Formula; System; Method; Remark; IR intensity gain per cell, expressed as a single line of equal peak height [km/mol]
hydrogen-terminated Si0.5Ge0.5(100) (2×1 reconstruction, one hydrogen atom at each end of every dimer); gain peak (mostly the Ge-H stretch of GeH bonded to Ge and two Si) in the infrared difference spectrum (after less before, reacting groups only, field normal to the surface, 20 cm-1 line width) of the step Si-H* + HfCl4 → Si-HfCl3* + HCl, 1.2 nm² cell; r2SCAN+rVV10; "not checked against measurements; this method's intensities are noisy on Si and Ge, and weak ones by twofold or more; one random arrangement of the alloy; the product may have lower forms"; 12